crystal  system  method  remark  infrared intensity per cell, sum of the two in-plane polarizations [km/mol]
Si(100)-(2×1)-H phase with all dimers doubly occupied as H–Si–Si–H  band of the O-C stretch of CH3 bonded to O (mixed with the C-C stretch of CH2 bonded to C and Si; 3 modes per cell) at the reacting site after the step Si-H* + Si(nPr)(OMe)3 → Si-Si(nPr)(OMe)2* + MeOH, cell covering 1.2 square nanometres  DFT-PBEsol  not checked against measurements; the product may have lower forms; rough, from few k-points  590
α-cristobalite SiO$_{2}$(101) surface with 4.9 single silanol groups per nm²  band of the bend of OH bonded to Si (mixed with the motion of the slab's own bonds; the lower in wavenumber of 2 such; one mode per cell) at the reacting site after the step O-SiMe3* + ZnEt2 → O-ZnEt* + SiMe3Et (earlier: SiMe3(NMe2) binds at O-H and loses NMe2 as HNMe2), cell covering 1.6 square nanometres  DFT-PBEsol  not checked against measurements; the product may have lower forms; less sure, as it couples to atoms that were held; rough, from few k-points  88